[vdW-DF-C09] trigonal MnCo2Fe3 (P-3m1): density of states within about 0.4 eV of the Fermi level = 1.161 states/eV per atom, spin polarisation near the Fermi level = 6.15 %, largest spin moment on one atom = 2.550 μB
[r2SCAN+D3(BJ)-ATM] monoclinic ordered IrPt3Ge0.5Si3.5 (Pm), neutral Pt self-interstitial, 32-site supercell: density of states within about 0.4 eV of the Fermi level = 0.191 states/eV per atom
[r2SCAN meta-GGA] cubic Y4IrIn (F-43m), Ag substituting for Ir, sublattice concentration 1/4: density of states within about 0.4 eV of the Fermi level = 0.816 states/eV per atom
[r2SCAN+rVV10] tetragonal Zr2Pt9Sn (P4/mmm), Cu substituting for Pt (site 2 of 4), sublattice concentration 1/18: density of states within about 0.4 eV of the Fermi level = 0.268 states/eV per atom
[HSE06 hybrid DFT] orthorhombic Ru7CoAl8 (Cmmm), neutral Co on the Ru site (site 1 of 4), 32-site supercell: density of states within about 0.4 eV of the Fermi level = 0.488 states/eV per atom
[DFT (PBEsol)] tetragonal HfMoSi4 (P4/mmm), neutral Si vacancy (14-fold site), 24-site supercell: density of states within about 0.4 eV of the Fermi level = 0.440 states/eV per atom
[DFT-LDA] cubic MgNi2Al (Fm-3m), neutral C at an interstitial site, 32-site supercell: density of states within about 0.4 eV of the Fermi level = 0.466 states/eV per atom
[r2SCAN meta-GGA] rhombohedral Ag2CoSn3Se8 (R-3m), neutral Se on the Ag site, 28-site supercell: density of states within about 0.4 eV of the Fermi level = 0.212 states/eV per atom, spin polarisation near the Fermi level = 1.19 %, net spin moment of the cell = 0.828 μB, largest spin moment on one atom = 0.749 μB
[r2SCAN meta-GGA] ScMnPd6 (P4/mmm): density of states within about 0.4 eV of the Fermi level = 0.747 states/eV per atom, spin polarisation near the Fermi level = -6.51 %, largest spin moment on one atom = 4.178 μB
[DFT (PBEsol)] cubic Ca8PN4 (F-43m), C substituting for N, 6.25% C-doped (remark: doubtful: the average over energy may be far from the value at the Fermi level itself, and can even change the other way): density of states within about 0.4 eV of the Fermi level = 0.246 states/eV per atom
[DFT (PBEsol)] orthorhombic W5Ta2Mo2 (Immm): density of states within about 0.4 eV of the Fermi level = 0.403 states/eV per atom, energy of mixing from W5Mo4 and W5Ta4 in the I4/mmm structure = -69.66 meV/atom
[HSE12] La3Rh2Pt7 (C2/m): density of states within about 0.4 eV of the Fermi level = 0.458 states/eV per atom
[r2SCAN+rVV10] rhombohedral In3Se4 (R-3m), Pd substituting for In (3-fold site), sublattice concentration 1/12: density of states within about 0.4 eV of the Fermi level = 0.203 states/eV per atom
[DFT (PBEsol)] hexagonal ZrAgAl (P63/mmc), Zn substituting for Al, sublattice concentration 1/12: density of states within about 0.4 eV of the Fermi level = 0.701 states/eV per atom
[vdW-DF3-opt1] orthorhombic niobium hemicarbide (Pnma): density of states within about 0.4 eV of the Fermi level = 0.508 states/eV per atom
[HSEsol] monoclinic Hf8Co4Sn3Sb (Cm): density of states within about 0.4 eV of the Fermi level = 0.510 states/eV per atom
[HSE06 hybrid DFT] MgAg11Bi4Se16 (I-4m2): density of states within about 0.4 eV of the Fermi level = 0.315 states/eV per atom
[optB86b-vdW] orthorhombic VSnS4 (Pmn21): density of states within about 0.4 eV of the Fermi level = 0.489 states/eV per atom, spin polarisation near the Fermi level = 59.06 %, largest spin moment on one atom = 0.874 μB
[AM05] tetragonal BaMg2Ag4 (I4/mmm), neutral Mg on the Ag site, 28-site supercell: density of states within about 0.4 eV of the Fermi level = 0.404 states/eV per atom
[r2SCAN+SOC] Nb3MoS7Se (R3m): density of states within about 0.4 eV of the Fermi level = 0.541 states/eV per atom
[r2SCAN-L] Sc5Ru4Ga (P4/mmm): density of states within about 0.4 eV of the Fermi level = 0.693 states/eV per atom
[HSE06 hybrid DFT] Ba2Sr7 (P-3m1), neutral Ba vacancy, 36-atom cell: density of states within about 0.4 eV of the Fermi level = 1.284 states/eV per atom
[HSE06 hybrid DFT] rhombohedral Y2Rh3Ge (R-3m), La substituting for Y, sublattice concentration 1/8: density of states within about 0.4 eV of the Fermi level = 0.390 states/eV per atom
[HSE06 hybrid DFT] hexagonal Hf5Si3 (P63/mcm), Sn substituting for Si, sublattice concentration 1/18: density of states within about 0.4 eV of the Fermi level = 0.352 states/eV per atom
[DFT-LDA] triclinic ordered Ge1.5Si5.5C (P1), N substituting for C (next to 4 Si), sublattice concentration 1/4: density of states within about 0.4 eV of the Fermi level = 0.148 states/eV per atom
[HSE03] monoclinic Sr3Mg2In9 (C2/m), neutral Mg vacancy, 28-site supercell: density of states within about 0.4 eV of the Fermi level = 0.345 states/eV per atom
[optB88-vdW] orthorhombic Ca2Rh4AlSi3 (C222), As substituting for Si (4-fold site), sublattice concentration 1/9: density of states within about 0.4 eV of the Fermi level = 0.443 states/eV per atom
[HSE06 hybrid DFT] rhombohedral Sc2Pd4ZnIn (R-3m), Mg substituting for Sc, sublattice concentration 1/8: density of states within about 0.4 eV of the Fermi level = 0.410 states/eV per atom
[HSEsol] V2Al3 (P4/m), Ge substituting for Al (next to 6 Al and 6 V), 1 in 18: density of states within about 0.4 eV of the Fermi level = 0.433 states/eV per atom
[r2SCAN+rVV10] CrRh7 (Fm-3m), neutral O interstitial, 32-atom cell: density of states within about 0.4 eV of the Fermi level = 1.108 states/eV per atom, spin polarisation near the Fermi level = 15.16 %, net spin moment of the cell = 6.858 μB, largest spin moment on one atom = 2.882 μB
[HSEsol] tetragonal Mg12Sc (I4/mmm): density of states within about 0.4 eV of the Fermi level = 0.392 states/eV per atom
[DFT-LDA] orthorhombic W3ReSe8 (Pmm2), Nb substituting for W (site 3 of 3), sublattice concentration 1/6: density of states within about 0.4 eV of the Fermi level = 0.300 states/eV per atom